Simulation summary

optB86b-vdW run on Mo-Rh compound MoRh₄ (space group I4/m, #87), (110) facet, 8.5 Å film (remark: doubtful: it includes the strain energy of another functional's geometry) finished: specific surface energy = 2.97 J/m²
DFT-PBEsol run on Fr₂TlAlF₆ (francium thallium aluminum fluoride) (space group Fm3̄m, #225), (110) facet, 6.4 Å film finished: specific surface energy = 0.22 J/m²
DFT-HSE06 run on Ir₂O₂F₃ (space group C2/c, #15), (001) facet, 10.8 Å film (remark: doubtful: it includes the strain energy of another functional's geometry) finished: specific surface energy = 1.61 J/m²
HISS run on Cu-Zn-Ga compound CuZn₃Ga (space group Cmcm, #63), (010) facet, 5.7 Å film (remark: doubtful: it includes the strain energy of another functional's geometry) finished: specific surface energy = 0.97 J/m²